Computed values

crystal & symmetry & case & functional & remark & result \\
\hline
Pb$_2$SSe (11-20) surface & R-3m & 4.2 Å slab & PBE & - & electron affinity 2.94 eV \\
Heusler CrFe$_2$Al (110) surface & - & 7.9 Å slab & MACE-MPA-0 (machine-learned potential) & - & surface energy per unit area 2.08 J m-2 \\
SnSi$_3$Ge$_4$ & R3m & neutral Ge vacancy defect (VGe) (site 4 of 4), periodic cell with 32 atoms & PBE & - & DOS within ~0.4 eV of E$_F$ 0.188 states/eV per atom \\
NbSnS$_4$ & P3m1 & neutral S interstitial (S$_\text{i}$), periodic cell with 24 atoms & r2SCAN+D3(BJ) & - & greatest distance moved by any host atom 1.095 Å \\
alpha-ZnCl$_2$ (110) surface & - & 7.8 Å slab & HSE06@PBE & - & computed band gap E$_g$ 5.36 eV \\
TaNbAsP (100) surface & Imm2 & 10.1 Å slab & LDA & doubtful: it includes the strain energy of another functional's geometry & surface energy per unit area 2.79 J m-2 \\
AuBe (001) surface & P2$_1$3 & 4.7 Å slab & PBEsol & - & DOS within ~0.2 eV of E$_F$ 0.379 states/eV per atom \\
CaSiGe (11-20) surface & R3m & 5.8 Å slab & LDA & - & electron work function 3.80 eV \\